Calculated properties

Task: estimate the PBE result for PtNi3GeSi3 [Pm] (at 6 GPa).
Answer: density of states within about 0.2 eV of the Fermi level 0.288 states/eV per atom

Q: What does PBE+U give for Ca2MnGeO5 [Cm]?
A: The magnetic moment is 0.18 μB per atom.

Task: estimate the PET-MAD-S 1.6 (machine-learned potential) result for the titanium niobium tungsten carbide TiNb5W2C4 [#6].
Answer: bulk modulus 227 GPa

Q: What does LDA give for Al2NP [#187]?
A: The volume is 15.8 Å³ per atom.

Q: What does PBEsol give for TaNb5As2P4 [#44] ((001) biaxial strain, ε = -0.5%)?
A: The energy relative to the unstrained cell is 1.015 meV/atom and the mean in-plane stress, positive in tension is -1.894 GPa.

Task: estimate the PET-OMat-S (machine-learned potential) result for the Sr-Ca-Cd compound SrCa6Cd [#123] ((001) biaxial strain, ε = -0.8%) (remark: doubtful: it relaxed to a cell whose proportions differ from the given one's by over 8%).
Answer: energy relative to the unstrained cell 0.205 meV/atom and mean in-plane stress, positive in tension -0.104 GPa

Task: estimate the PBEsol result for the tungsten molybdenum silicide WMo2Si6 [#21] ((001) biaxial strain, ε = -1.5%).
Answer: volume 13.0 Å³ per atom

Task: estimate the LDA result for AuRuC2O6 [R-3].
Answer: density 6.721 g/cm³, mean distance to the nearest neighbour 1.471 Å, lattice constant a 4.766 Å, lattice constant c 15.75 Å and mean distance from the Ru site to its 6 nearest neighbours 2.012 Å

Q: What does r2SCAN give for ZB InP?
A: The Poisson's ratio (Hill average) is 0.274, the Vickers hardness (empirical estimate) is 5.259 GPa, the longitudinal speed of sound in a polycrystal is 4.875 km/s, the transverse speed of sound in a polycrystal is 2.720 km/s and the elastic Debye temperature is 305.5 K.
Experiment gives InP (F-43m) a Poisson's ratio of 0.36, a Vickers hardness of 406 kgf/mm² (single crystal), a longitudinal speed of sound of 5.13 km/s, a transverse speed of sound of 3.1 km/s (zincblende, 300 K) and a Debye temperature of 321 K.

Task: estimate the PBE result for Zr2RuPtNi2Si4 [C222].
Answer: formation energy -0.83 eV per atom

Q: What does PET-MAD-S 1.6 (machine-learned potential) give for Zr4CAs4 [#139]?
A: The volume is 26.2 Å³ per atom.

Task: estimate the MACE-MPA-0 (machine-learned potential) result for SbGaAl2N4 [#6] (remark: without LO-TO splitting).
Answer: highest zone-center phonon 643 cm⁻¹

Q: What does HSE06@PBE give for the calcium aluminum nitride Ca3Al2N4 [#15] (+1% axial strain in the [001] direction)?
A: The theoretical band gap is 4.04 eV.

Task: estimate the MACE-MPA-0 (machine-learned potential) result for the calcium aluminum tantalum oxide Ca2AlTaO6 [#87].
Answer: lowest optical phonon at the zone centre (negative if imaginary) -119.3 cm⁻¹

Task: estimate the PBE+D3(BJ) result for ZrSnS2Se2 [#6].
Answer: volume 24.0 Å³ per atom

Q: What does PET-MAD-S 1.6 (machine-learned potential) give for ScZn2Te3F [P-6m2]?
A: The formation energy is -1.18 eV per atom.

Task: estimate the LDA result for the Pt-Ni compound PtNi3 [#47].
Answer: magnetic moment 0.59 μB per atom
Measurements on Ni0.75Pt0.25 (alloy) find a saturation moment per atom of 0.44 μB.

Q: What does HSE06 give for calcite-type InBO3?
A: The theoretical smallest direct gap is 5.229 eV.

Task: estimate the HSE06@PBE result for Sn3Ge3SeS2Te3 [#8].
Answer: theoretical band gap 0.76 eV

Q: What does PET-OMAD-S (machine-learned potential) give for Sn3GeSi8 [#8]?
A: The volume is 23.4 Å³ per atom.

Task: estimate the PBE result for the barium lead tin oxide BaPbSn2O6 [#123] ((001) biaxial strain, ε = -1.6%).
Answer: strain normal to the (001) plane 1.089 %

Task: estimate the LDA result for BiNb2SbS4 [#164] ((0001) biaxial strain, ε = -1%).
Answer: density of states within about 0.2 eV of the Fermi level 0.259 states/eV per atom

Task: estimate the r2SCAN result for PNbC2 [#186] (remark: doubtful: it includes the strain energy of another functional's geometry).
Answer: formation energy 0.31 eV per atom

Q: What does PBE give for the zirconium niobium titanium oxide ZrNbTi2O8 [#21] (remark: doubtful)?
A: The density of states within about 0.4 eV of the Fermi level is 0.351 states/eV per atom and the spin polarisation near the Fermi level is 39.79 %.